DFT results

Task: estimate the HSE06+D3(BJ) result for gallium monoselenide in #225 (remark: doubtful: it includes the strain energy of another functional's geometry).
Answer: formation enthalpy -0.4 eV atom⁻¹
Experimentally, GaSe (phase not stated) has a formation enthalpy of -145 kJ/mol (single crystal, 298.15 K, combustion and synthesis calorimetry).

Q: What does OFR2 give for SnSiO4 in #65 (+3% biaxial strain in the (010) plane)?
A: The strain-induced change in total energy is 37.22 meV atom⁻¹ and the average in-plane stress (tensile positive) is 18.74 GPa.